At the PBE0 level, LuAlF6 (space group Fm-3m) shows an E<sub>f</sub> of -4.00 eV/atom.